First-principles data

Within ωB97M-V//ωB97X-D3(BJ), gaseous LiH (name: lithium hydride) (remark: more diffuse functions might bind the anion more) is found to have a Li 2s character of the excess-electron orbital in the relaxed anion of 58 %, a H 1s character of the excess-electron orbital in the relaxed anion of 10 %, a fraction of the relaxed anion's excess-electron orbital outside the occupied free-atom shells of 32 % and a root-mean-square (RMS) radius of the orbital occupied by the extra electron in the geometry-optimized anion of 3.6 Å.